Computed values

Compound, Symmetry, System, Method, Remark, ΔE_f [eV atom⁻¹]
Sn2HfTe6, -, ultrathin sheet, LDA, doubtful: it includes the strain energy of another functional's geometry, -0.2
Al2HgCd3Pd2, Pm, -, PBE, doubtful: it includes the strain energy of another functional's geometry, -0.2
W2Ti, Cmmm, -, PET-OMAD-S (machine-learned potential), -, 0.0
Si4C2SnGe, I-4, -, PBEsol, -, 0.2